WC [P-6m2], vacancy-mediated Cd diffusion, substitutional on the W site, paired with V_W by DFT-r2SCAN (remark: not checked against measurements) => solute–vacancy binding energy (positive = attractive) 1.00 eV
wurtzite AlN [P63mc], complex of a substitutional Ca impurity at the Al site and a substitutional Be impurity at the Al site, charge -1, spin 1/2, about C1 symmetry, nucleus: N with 1 Be at 1.80 Å and 3 Al at 1.88 to 1.89 Å, 2.62 Å from the atom with the most spin by DFT-HSE06 => smallest-magnitude principal value of the ¹⁴N hyperfine tensor 9.19 MHz, intermediate-magnitude principal value of the ¹⁴N hyperfine tensor 9.21 MHz, largest-magnitude principal value of the ¹⁴N hyperfine tensor 26.8 MHz, core-polarization correction to the ¹⁴N Fermi-contact hyperfine coupling -5.62 MHz
beta-Si3N4, substitutional Er impurity at the Si site, q = -1 by PBEsol (partly with r2SCAN force constants) + T-matrix (remark: not checked against measurements; the defect's scattering is probably a little low; a charged defect's resonance can depend on the cell's size; this method makes the pure crystal's conductivity far too high) => frequency of the lowest phonon-scattering resonance, sharp or broad, determined from scattering phase shifts 2.2 THz
aluminum replacing Hf at the (-111) twin boundary in monoclinic HfO2, Hf site at 3.7 Å from the boundary plane, net charge -1, 1 solute/1.32 nm² by DFT-r2SCAN (remark: not checked against measurements; no finite-size charge correction; the two grains differ in potential) => segregation energy E_seg (zero: solute substituting in bulk HfO2, negative: bound) 0.01 eV
C-doped GaP (F-43m, 6.25% of P sites substituted, 1.5×10²¹ cm⁻³), periodic impurity array (q = 0), undoped r2SCAN latt. params., site sym. -43m by DFT-r2SCAN (remark: not checked against measurements) => ⟨dNN⟩ around C 2.043 Å, C displacement from the substitutional site 0.00 Å, average first-nearest-neighbor (1NN) distance at the host site prior to substitution 2.361 Å
1L TaOClBr (NbOI2 prototype) with alternating Cl and Br bridges and Cl-bridged metal dimers, optimized from a polar starting geometry by DFT-r2SCAN (remark: the same calculation in r2SCAN+rVV10 missed its lab check; it has no polar well; another form is lower than the polar one) => polar displacement of the metals along the metal-oxygen chain axis 0.000 Å
Ru [Fm-3m], S on Ru's site at the intrinsic stacking fault on (111) by r2SCAN (VASP) (remark: this method missed its lab check; the reference site may not be converged; a lower structure may be missing) => change in fault energy per 1% of sites, estimated for a dilute random solid solution 33.1 mJ/m²
NO adsorbed on a free monolayer of WS2, coverage 0.72 per nm², intact by ωB97M-V//r2SCAN+rVV10 (remark: not checked against measurements) => E_slab+ads − E_slab − E_ads,free -0.12 eV
substitutional Zr on the Cu sublattice at the (211) twin boundary in θ-CuAl2, solute on the Cu site 0.7 Å away from the interface plane, boundary area of 0.74 nm² per solute atom by DFT-r2SCAN (remark: not checked against measurements; a lower, rearranged form isn't counted) => segregation energy E_seg (zero: solute substituting in bulk CuAl2, negative: bound) -0.84 eV
Al [Fm-3m], Mo-O pair (Mo on Al's site and interstitial O), 108-site supercell, 4.31 Å apart, sharing 1 host neighbour, O beside 4 Al by RPBE on rescaled r2SCAN geometries (remark: not checked against measurements; may not be converged with the k-mesh) => Eb (positive if bound) 0.042 eV
isolated Zn adatom at the A-type step (square microfacet) of Cu(111) by transition-state theory on RPBE with r2SCAN+rVV10's prefactor (remark: the same calculation in r2SCAN+rVV10 missed its lab check on barriers; only a scale, as the barrier is under 3 kT) => per-path rate constant for adatom hopping on the terrace at 25 °C 3e+11 s⁻¹, per-path rate constant for adatom hopping on the terrace at 100 °C 4.2e+11 s⁻¹, per-path rate constant for adatom hopping on the terrace at 250 °C 6.1e+11 s⁻¹, per-path rate constant for adatom hopping on the terrace at 400 °C 7.5e+11 s⁻¹
Mn-substituted SnO2 (P42/mnm, Sn-site dopant fraction x = 4.17%, N_Mn = 1.1×10²¹ cm⁻³), periodic neutral impurities, r2SCAN lattice of the undoped host, spin-orbit coupling neglected by DFT-r2SCAN (remark: not checked against measurements) => mean energy of the lowest Mn d resonance in the minority spin channel of the conduction band relative to the VBM 2.78 eV, lower band edge of the lowest minority-channel Mn d resonance in the conduction band with respect to the VBM 2.48 eV, E_top(lowest minority-spin Mn d, CB) − E_VBM 2.98 eV, lowest minority-spin CB Mn d level occupation 0.0 %, Mn weight of the lowest minority-spin Mn d level in the conduction band 85 %
wurtzite GaN, complex of a vacancy on the Ga sublattice and a substitutional Si impurity at the Ga site, charge 0, C1 symmetry, local vibrational mode: the 5th highest of 7, in a phonon gap by DFT-r2SCAN (remark: its lab check passed, but had no case like this; the ground state's spin is unsure) => harmonic vibrational frequency shift on substituting ³⁰Si for the defect's ²⁸Si -3.4 cm^-1, ν_harm(¹⁵N) − ν_harm(¹⁴N) for substitution of one N at a distance of 1.70 Å from the defect Si -5.5 cm^-1
adsorbed SiCl4 on the Si-terminated (111) surface of NiSi2 at a preadsorbed Si coverage of 15.6 atoms nm⁻², slab cell with a surface area of 1.15 nm² by r2SCAN+rVV10//rev-vdW-DF2 (remark: the same calculation in rev-vdW-DF2 missed its lab check on clean surfaces) => chemisorption or physisorption energy (negative if bound) -0.37 eV, change in E_ads with respect to the pristine surface (positive = less strongly bound) 0.05 eV
bare InSb(110) surface, reaction Ga(C2H5)3(g) → Ga(C2H5)2* + C2H5* (dissociative adsorption; Ga(C2H5)2 goes to the Sb atom and C2H5 to the In atom) at two bonded surface atoms (bare In and bare Sb), in-plane supercell area 1.80 nm² by transition-state theory on HSE06-D3(BJ)//r2SCAN+rVV10 (remark: r2SCAN+rVV10 missed its lab check on barriers) => log10 of the surface reaction rate constant in s⁻¹, starting from the adsorbed state, at 300 °C 9.7, log10 of the surface reaction rate constant in s⁻¹, starting from the adsorbed state, at 400 °C 10.0, log10 of the surface reaction rate constant in s⁻¹, starting from the adsorbed state, at 500 °C 10.3
elementary step AlH2F* + * → AlHF* + H* on NiAl(100) with Al termination by harmonic transition-state theory on rev-vdW-DF2 (remark: this method missed its lab check on barriers) => log10 of the rate constant of the forward reaction in s⁻¹ at 200 °C 9.5, log10 of the rate constant of the forward reaction in s⁻¹ at 300 °C 10.2, log10 of the rate constant of the forward reaction in s⁻¹ at 400 °C 10.7, common logarithm of the rate constant of the back reaction in s⁻¹ per site, at 300 °C and unit coverages 8.6, log10 of the reaction probability per incident gas molecule at 300 °C 0.0
atomic P adsorbed on ferromagnetic Ni(100), P areal density 1.8 nm⁻², minimum-energy site by r2SCAN+rVV10 on rescaled rev-vdW-DF2 geometries (remark: the same calculation in rev-vdW-DF2 missed its lab check on pure metals) => phosphorus adsorption energy ΔE_ads referenced to PH3(g) − 3/2 H2(g) (negative values are exothermic) -2.48 eV
gaseous IO2, name: iodine dioxide by binary-encounter-Bethe (BEB) theory on G0W0 levels//ωB97X-D3(BJ) (remark: not checked against measurements) => total electron-impact ionization cross section Q_ion(12 eV) 0.181 Å², total electron-impact ionization cross section Q_ion(15 eV) 0.926 Å², total electron-impact ionization cross section Q_ion(20 eV) 2.61 Å², total electron-impact ionization cross section Q_ion(30 eV) 4.96 Å², total electron-impact ionization cross section Q_ion(50 eV) 7.08 Å², total electron-impact ionization cross section Q_ion(70 eV) 7.66 Å²
Ti-O bond scission in Ti(OH)3-OSi(OH)3 (Ti silicate cluster model) by aqueous HF in the presence of H3O⁺, reactants plus 3 explicit H2O, preformed etchant complex conc. 1 M, incoming group attaches to the metal first by LC-ωPBE-D3(BJ)/SMD//B3LYP-D4 (remark: this method missed its lab check; the metal has fewer neighbors than in many solids, so may react far more easily than its film; the metal may hold too few waters; ωB97M-V's barriers on metals are below measured ones; forms with a further bridge, which can be much lower, were left out) => maximum Gibbs energy rise from the reactants or any minimum to a later transition state at 25 °C 30.5 kJ/mol, base-10 logarithm of the per-bond Eyring rate in s⁻¹ at 25 °C and a pre-associated etchant concentration of 1 mol L⁻¹ 7.4
amorphous InZnO_x (In/Zn = 5/1), O atom (bonded to 3 In; 3.71 Å from the defect) at an O vacancy holding one H (charge -1; as H on metal; the missing O was bonded to 3 In; nearest metals In at 1.7 Å, In at 1.9 Å, In at 2.3 Å, Zn at 3.0 Å and In at 3.8 Å) by DFT-r2SCAN (remark: such values missed their lab check; a learned potential made the glass; it may ionize in a larger cell; metals trap two of the electrons, and in HSE06 such forms are almost never as stable as charge +1) => NQCC C_Q for ¹⁷O 5.10 MHz, asymmetry parameter of the nuclear quadrupole interaction 0.46
cubic Y2O3 [Ia-3], complex of interstitial O and a substitutional Al impurity at the Y site, charge +2, C1 symmetry, local vibrational mode: the 2nd highest of 3 by RPBE at r2SCAN's lattice (remark: its lab check passed, but had no case like this) => harmonic wavenumber ν̃ 641 cm^-1
hydroxylated wurtzite ZnO(10-10) with 3.0 terminal OH, 3.0 bridging OH and 3.0 H2O per nm², surface O atom (bonded to Zn, and to Si of the adsorbate; accepting 2 H bonds from O; 0.1 Å above the adsorbate-free surface's top heavy atom) beside the adsorbed product of the step O-H* + Si2Cl6 → O-Si(SiCl3)Cl2* + HCl (SiCl3 = trichlorosilyl), adsorbed at a surface density of 0.75 × 10¹⁴ per cm² by r2SCAN+rVV10 (remark: the product may have lower forms) => O–Zn bond length 1.94 Å, r(O_surf–Si_ads) 1.59 Å, shortest d(H···A) of the accepted O–H···A hydrogen bonds 2.05 Å
α-AlF3(01-12) at its sixfold site, reaction Al* + 3 F* + 2 H2O(g) → Al vacancy + AlF(OH)2(g) + 2 HF(g) at a top Al atom (originally bonded to 6 F), 1.92 nm² cell by HSE06-D3(BJ)//r2SCAN+rVV10 (remark: r2SCAN+rVV10 missed its lab check on which materials etch) => energy of the overall reaction per atom removed 6.19 eV
aqueous cleavage of the Si-Si bond of Si(OH)3-SiH2BH3⁻ (a cluster model of boron-doped silicon) by water, associative pathway in pure water, 3 extra explicit H2O by PBE0-D3(BJ)/SMD//B3LYP-D4 (remark: this method missed its lab check; the change with temperature is unreliable) => log10 k (Eyring, per bond, k in s⁻¹, 80 °C, pure water) -10.9, log10 k (Eyring, per bond, k in s⁻¹, 160 °C, pure water) -8.3
Si vacancy with added 4 H near the interface of HfO2/SiO2 on Si0.75Ge0.25(001) strained to Si, 3.1 Å into the Si0.75Ge0.25 from interface 1, its upper (001) face against SiO2 by DFT-r2SCAN (remark: one site in one model; the defect moves or rebonds away from this site; not checked against measurements) => binding energy (positive if bound) relative to 4 separate atoms of interstitial H 6.6 Å into the Si0.75Ge0.25 (Fermi level at mid-gap of Si0.75Ge0.25) 8.96 eV, binding energy (positive if bound) relative to 4 separate atoms of interstitial H 6.6 Å into the Si0.75Ge0.25 (Fermi level at the CBM of Si0.75Ge0.25) 7.32 eV
breaking of the Ti–O bond in the TiO2 model compound Ti(OH)3-OTi(OH)3 by the HO2⁻ ion (its O–O bond remaining unbroken) under aqueous conditions, with 3 extra explicit water molecules and 1 M etchant, route where the new group first attaches to the metal by LC-ωPBE-D3(BJ)/SMD//B3LYP-D4 (remark: this method missed its lab check; includes the metal's uptake of water; the metal may hold too few waters; forms with a further bridge, which can be much lower, were left out) => Gibbs free energy of the first intermediate (bond intact, new non-water ligand on the metal) relative to the separated reactants at 25 °C -23.7 kJ/mol, ΔG of TS2 vs. separated reactants (H transfer, 25 °C) -28.0 kJ/mol
breaking of the Al-As bond in a cluster model of AlAs, AlCl2(H2O)-AsH2, on reaction with HBr in the aqueous phase, extra explicit H2O: 3, etchant: 1 mol/L, preassociated, pathway: direct, no adduct by r2SCAN-D4/SMD//B3LYP-D4 (remark: this method missed its lab check; includes the metal's uptake of water; the metal may hold too few waters) => Gibbs energy change ΔG for forming the prereaction complex from the separated reactants at 25 °C 4.7 kJ/mol, Gibbs free energy change from the isolated reactants to the first transition state, which involves hydrogen transfer, at 25 °C 12.6 kJ/mol, free energy ΔG of the uncleaved intermediate (no group other than water added to the metal) measured from the separate reactants at 25 °C -73.9 kJ/mol, ΔG of TS2 relative to the separated reactants (Al–Br formation and Al–As cleavage, 25 °C) -34.8 kJ/mol, relative free energy of the product complex (PC) at 25 °C, with the sum of the isolated reactants set to zero -65.9 kJ/mol
Si [Fd-3m], Na interstitial at the 30° Shockley partial dislocation, Burgers vector 1/6⟨112⟩, line along ⟨110⟩, glide plane (111), core structure: glide set, with its core atoms paired along the line, one defect per 15.4 Å of line by DFT-r2SCAN (remark: this method missed its lab check) => Eb to the dislocation (q = +1, Eb > 0 attractive) 1.76 eV
amorphous Ga-Zn oxide (Ga:Zn = 2:1), O atom (bonded to 2 Ga and 1 Zn; to 2 Ga without the defect; 3.46 Å from the defect) at an O vacancy holding one H (charge -1; as H on metal; the missing O was bonded to 2 Ga and 1 Zn; nearest metals Ga at 1.8 Å, Ga at 1.9 Å, Ga at 3.1 Å, Ga at 3.1 Å and Zn at 3.3 Å) by LAK on r2SCAN geometries (remark: such values missed their lab check; a learned potential made the glass; metals trap two of the electrons) => NQCC C_Q for ¹⁷O 5.43 MHz
formation of Al(OH)2(ONH2)(H2O) and H2O from H2O2 and Al(OH)2(NH2)(H2O) in aqueous solution, undissociated species, c = 1 mol/L, pure H2O as implicit solvent only by DLPNO-CCSD(T)/CBS//B3LYP-D4 plus ωB97M-V/SMD solvation (remark: checked against only a few measurements) => ΔG of reaction (25 °C) -93.2 kJ/mol
4H-SiC [P63mc], interstitial Au, 4H polytype, charge 0, spin 1/2, about C1 symmetry, nucleus: C with 4 Si at 1.79 to 1.90 Å, 1.79 Å from the atom with the most spin by DFT-HSE06 (remark: this charge is never the stable one) => smallest-magnitude principal value of the ¹³C hyperfine tensor 24.1 MHz, middle principal component of the carbon-13 HFC tensor (ordered by magnitude) 24.4 MHz, A(¹³C) principal value (largest in magnitude) 39.0 MHz, core-polarization correction to the ¹³C Fermi-contact hyperfine coupling -4.11 MHz
AlBr2* on Al-terminated D0₂₃ (tI16) ZrAl3(110) by rev-vdW-DF2 => net atoms-in-molecules (AIM) charge of the adsorbate -0.72 e, work-function difference between the surface with and without the adsorbate, one adsorbate per 1.47 nm² 0.21 eV, ω_max of the adsorbate (harmonic) 346 cm^-1